Q: What does PBE give for 8H-SiC [P63mc]?
A: The lattice constant a is 3.095 Å, the lattice constant c is 20.24 Å, the density is 3.171 g/cm³, the mean distance to the nearest neighbour is 1.895 Å, the shortest distance from Si to its first shell of neighbours is 1.895 Å and the longest distance from Si to its first shell of neighbours is 1.903 Å.
In experiments on it, a = 3.079, c = 20.147 Å (8H, 300 K). In experiments on SiC (α (2H), P63mc), the density is 3.18 g/cm³ (single crystal, whiskers).

Task: estimate the vdW-DF-cx result for Al2BN3 [#156] (remark: doubtful).
Answer: mean electron effective mass 0.67 m_e

Task: estimate the PET-OMat-S (machine-learned potential) result for Ta3VO10 [#99].
Answer: lowest optical phonon at the zone centre (negative if imaginary) -190.0 cm⁻¹

Task: estimate the optB88-vdW result for MoP [P-6m2] (-2.4% biaxial strain in the (0001) plane).
Answer: density of states within about 0.2 eV of the Fermi level 0.371 states/eV per atom, mean Fermi velocity 6.451 10⁵ m/s, energy relative to the unstrained cell 19.27 meV/atom and mean in-plane stress, positive in tension -9.194 GPa